According to r²SCAN, an N dangling bond (backed by two Si) with added H near the interface of Si3N4 on Si(001) (4.2 Å into the amorphous Si3N4 from interface 2) (remark: one site in one model; this method missed its lab check) has a N–H bond length in charge state 0 of 1.020 Å, a harmonic N-H bond-stretching frequency, q = 0 of 3436 cm-1, a N-H stretch wavenumber with anharmonic correction, charge 0 of 3279 cm-1, a harmonic ω(N-D) at charge state 0 of 2510 cm-1 and an anharmonic fundamental N–²H stretch wavenumber, charge state 0 of 2427 cm-1.
According to r²SCAN, an N dangling bond (backed by two Si) with added H near the interface of SiO2 on Si3N4 (2.9 Å into the amorphous Si3N4 from interface 2) (remark: one site in one model; this method missed its lab check) has a N–H bond length in charge state 0 of 1.015 Å, a harmonic N-H bond-stretching frequency, q = 0 of 3466 cm-1, a N-H stretch wavenumber with anharmonic correction, charge 0 of 3290 cm-1, a harmonic ω(N-D) at charge state 0 of 2533 cm-1 and an anharmonic fundamental N–²H stretch wavenumber, charge state 0 of 2439 cm-1.
According to r²SCAN, an N dangling bond (backed by two Si) with added H near the interface of Si4O5N2 on Si(001) (4.5 Å into the amorphous Si4O5N2 from interface 2) (remark: one site in one model; this method missed its lab check) has a N–H bond length in charge state 0 of 1.012 Å, a harmonic N-H bond-stretching frequency, q = 0 of 3558 cm-1, a N-H stretch wavenumber with anharmonic correction, charge 0 of 3417 cm-1, a harmonic ω(N-D) at charge state 0 of 2600 cm-1 and an anharmonic fundamental N–²H stretch wavenumber, charge state 0 of 2524 cm-1.